Simulation summary

- amorphous InGaZnO4 with 6.9 OH per nm², surface Zn atom (bonded to 3 O, and to O of the adsorbate; 1.0 Å below the adsorbate-free surface's top heavy atom) beside reacted CO2 (turned into CHO3 (with OH from the slab, on In and Zn)), coverage 0.86 per nm²: HSE06 ΔSCF on r2SCAN+rVV10 geometries (remark: its lab check passed, but had no case like this; one small patch, and a learned potential made the glass; the surface is metastable, as it has a lower form; other products may be lower) Zn 2p3/2 core-level shift with respect to the substrate line 0.95 eV
- hydroxyl-covered wurtzite-type ZnO(0001) bearing 5.6 bridge-bonded OH groups per square nanometer, Zn atom (in C2H5O3Zn; bonded to C, and to 2 O of the surface) of the adsorbed product of the step O-ZnEt* + O3 → O-Zn(CH2CH2-OOOH)* (earlier: ZnEt2 binds at O-H and loses Et as C2H6), coverage 0.92 × 10¹⁴ cm⁻²: PBEsol ΔSCF on r2SCAN+rVV10 geometries (remark: not checked against measurements; the slab has an unscreened polarization field; the product may have lower forms) core-level Zn 2p3/2 binding-energy shift (relative to Zn bonded to 2 C in gaseous ZnEt2) -3.50 eV